Crystal, Space group, System, Functional, Remark, Result
B8FeMo6V, "Cm, #8", -, DFT-HSE06, doubtful: it includes the strain energy of another functional's geometry, ΔE_mix vs. Pm VMo3B4 and Pm FeMo3B4 -3.676 meV/atom
GeMgSr(001) surface, "Pnma, #62", 16.9 Å film, DFT-HSE06, -, calculated energy band gap 0.3 eV
CInZr6(11-20) surface, "R-3, #148", 4.3 Å film, DFT-HSE06, -, WF 3.4 eV
NiIn2, Fddd, -, r²SCAN+rVV10, -, formation energy -0.2 eV per atom
AuMg3Pt2, "P4/mmm, #123", "neutral vacant Pt site (Vac_Pt), 54-atom cell", DFT-r2SCAN, -, mean outward relaxation of the nearest neighbours around the defect -0.018 Å; max. displacement of host atoms 0.065 Å
Mn2Fe10CoNi, Amm2, -, DFT-PBEsol, doubtful, D(E) averaged from about 0.4 eV below to about 0.4 eV above EF 1.264 states/eV per atom; spin polarization near the Fermi level 1.51 %; maximum local spin moment 2.219 Bohr magnetons
N3V4, "I4/mmm, #139", -, DFT-r2SCAN, -, formation energy -1.1 eV per atom
wurtz-kesterite Ag2FeS4Si, -, "Bi substituting for Si (Bi_Si), 1 in 4", DFT-HSE06, -, calculated widest gap in the density of states around EF 1.066 eV; calculated occupied-unoccupied gap 0.872 eV; total spin moment per cell 17 Bohr magnetons; maximum local spin moment 3.674 Bohr magnetons
PH4I, P4/nmm, "Sn substituting for P, 1 in 8", rVV10, -, total spin moment per cell 1 Bohr magnetons; maximum local spin moment 0.077 Bohr magnetons
L12 MnPt3, "Pm-3m, #221", "Sn substituting for Pt (Sn_Pt), 1 in 24", DFT-r2SCAN, -, D(E) averaged from about 0.4 eV below to about 0.4 eV above EF 0.587 states/eV per atom; spin polarization near the Fermi level 16.34 %; total spin moment per cell 35.45 Bohr magnetons; maximum local spin moment 4.144 Bohr magnetons
AsNiTi2, "P21/m, #11", -, DFT-r2SCAN, -, cell volume per atom 15 A^3/atom
Sc3SnO, P4/mbm, "(101) surface, 12.7 Å film", DFT-r2SCAN, -, D(E) averaged from about 0.2 eV below to about 0.2 eV above EF 0.857 states/eV per atom
AlGaZr, "Pnma, #62", -, DFT-HSE06, -, D(E) averaged from about 0.4 eV below to about 0.4 eV above EF 0.217 states/eV per atom
La3Ni2N3P2, I4/mmm, "(100) surface, 3.8 Å film", vdW-DF3-opt2, -, WF 2.9 eV
FeHf6Ni, "C2/m, #12", -, vdW-DF3-opt1, -, D(E) averaged from about 0.4 eV below to about 0.4 eV above EF 1.073 states/eV per atom
monoclinic O4SiSr2, -, "Hf substituting for Sr (Hf_Sr) (8-fold site), 1 in 8", BLYP, -, total spin moment per cell 1.985 Bohr magnetons